PBEsol on HSE06 geometries run on C in Fd-3m, Mn on C's site, charge 0, spin 1/2, about D2d symmetry, nucleus: Mn with 12 C at 1.76 to 2.57 Å, part of the defect and with the most spin (remark: not checked against measurements) finished: quadrupole coupling eQVzz/h of ⁵⁵Mn = 75.8 MHz
DD-PBE0 on HSE06 geometries run on sinoite (Si₂N₂O), Mn incorporated on the Si sublattice, charge -2, spin 5/2, about C1 symmetry, nucleus: Mn with 1 O at 1.92 Å and 3 N at 1.99 to 2.02 Å, part of the defect and with the most spin (remark: not checked against measurements) finished: quadrupole coupling eQVzz/h of ⁵⁵Mn = -30.6 MHz